DFT results

With hybrid DFT (HSE06), we obtain for Zn on Ga's site next to Zn on Ga's site in InGaZnO4 (P2/m) (Ga and Zn ordered in rows, charge -1, spin 1/2, about Cs symmetry, nucleus: Zn with 4 O at 1.94 to 2.00 Å, 2.46 Å from the atom with the most spin) (remark: the isotropic part lacks core polarization) an isotropic part of the zinc-67 hyperfine coupling of -24.3 MHz and a Zn-67 anisotropic HFCC A_dip (A∥ = A_iso + 2A_dip) of 2.95 MHz. With hybrid DFT (HSE06), we obtain for a complex of a Zn monovacancy and Mg at the Zn position (VZn–MgZn) in zinc monoxide (ZnO) (charge -1, spin 1/2, about Cs symmetry, nucleus: Zn with 4 O at 1.96 to 1.98 Å, 3.55 Å from the atom with the most spin) (remark: the isotropic part lacks core polarization) an isotropic part of the zinc-67 hyperfine coupling of -1.75 MHz and a Zn-67 anisotropic HFCC A_dip (A∥ = A_iso + 2A_dip) of -0.10 MHz.